DFT results

Calculations on CuLi2S2TaTe2 [#35] with hybrid DFT (HSE06) yield a calculated direct gap Eg^dir of 2.81 eV, a bandgap calculated with spin–orbit coupling (SOC) of 2.40 eV, a theoretical density of 4.13 g cm⁻³ and an energy relative to competing phases of 78 meV per atom.

With hybrid DFT (HSE06), we obtain for O4SeSi [#33] a calculated direct gap Eg^dir of 5.85 eV.

Calculations on CHf3KN4Y [#160] with hybrid DFT (HSE06) yield a calculated direct gap Eg^dir of 1.99 eV.

Calculations on CsInSb4 [#15] with r2SCAN+rVV10 yield a calculated direct gap Eg^dir of 1.34 eV.

With hybrid DFT (HSE06), we obtain for Ga8Ge15Sr4 [#121] a calculated direct gap Eg^dir of 0.55 eV.

Calculations on Ca2Cl2O [#14] with hybrid DFT (HSE06) yield a calculated direct gap Eg^dir of 5.78 eV.

Calculations on LuTiTaO6 [Pna21] with hybrid DFT (HSE06) yield a calculated direct gap Eg^dir of 4.95 eV, a theoretical density of 8.07 g cm⁻³ and an energy relative to competing phases of 2 meV per atom.

With DFT (r2SCAN), we obtain for F6SnTi [#9] a calculated direct gap Eg^dir of 3.32 eV.

Calculations on AlK5O4 [#14] with hybrid DFT (HSE06) yield a calculated direct gap Eg^dir of 3.73 eV.

With hybrid DFT (HSE06), we obtain for YB3O6 [R3] a calculated direct gap Eg^dir of 6.91 eV, a bandgap calculated with spin–orbit coupling (SOC) of 6.79 eV, a theoretical density of 4.48 g cm⁻³ and an energy relative to competing phases of 76 meV per atom.

Calculations on Al9Sb7Te3 [#8] (NSP calculation) with r2SCAN+rVV10 yield a calculated direct gap Eg^dir of 0.23 eV.

Calculations on CdDy2Te4 [#227] with hybrid DFT (HSE06) (remark: 4f levels left out) yield a calculated direct gap Eg^dir of 0.59 eV.